First-principles data

When a ferroelectric Pca2_1 ZrO2(001) film sandwiched between B-terminated ZrB2(0001) electrodes under short-circuit conditions (8 cation planes thick, AlB2-type ZrB2 strained to fit the film, abrupt single-domain model, polarization counted from cubic fluorite, at the interface that the polarization points toward) is calculated with r²SCAN+rVV10 (remark: not checked against measurements; the film reconstructed here), the distance between the film's outermost cation plane and the first electrode plane is 2.27 Å, the first-layer buckling of the electrode is 0.49 Å, the Bader charge per unit area of the electrode half nearer the interface is -0.62 e/nm², the average net charge on the film's outermost oxygen atoms from Bader analysis is -1.39 e and the maximum height of the film's O atoms above its outermost cation plane is 1.12 Å.
We ran r²SCAN+rVV10 on tetragonal (P4mm) BaTiO3(001) sandwiched between short-circuited Pd(001) electrodes (17 cation planes thick, ending in TiO2, fcc Pd strained to fit the film, abrupt single-domain model, at the interface that the polarization points toward) (remark: not checked against measurements) and found that its distance between the film's outermost cation plane and the first electrode plane is 2.05 Å, its first-layer buckling of the electrode is 0.00 Å, its Bader charge per unit area of the electrode half nearer the interface is -0.03 e/nm², its average net charge on the film's outermost oxygen atoms from Bader analysis is -1.18 e and its maximum height of the film's O atoms above its outermost cation plane is -0.09 Å.